Q: What does r2SCAN give for K as an interstitial at the interface of SiO2 on Si(110), abrupt model (1.59×10¹⁴ per cm²) (remark: another sort of site lies lower; a nearly equal site gives another shift; a lone dopant may differ; an idealized interface; this method failed its lab check)?
A: The impurity energy at the interface relative to the Si interior is -5.67 eV.

Task: estimate the HSE06 result for substitutional Zn on the Al or Ga site at the Al0.5Ga0.5As/GaAs(001) heterointerface (1.56 × 10¹⁴ atoms per square centimeter).
Answer: dopant energy at the interface relative to that in bulk GaAs 0.03 eV, dopant energy at the interface relative to that in bulk Al0.5Ga0.5As -0.12 eV and ΔE for solute transfer (bulk GaAs → bulk Al0.5Ga0.5As) 0.15 eV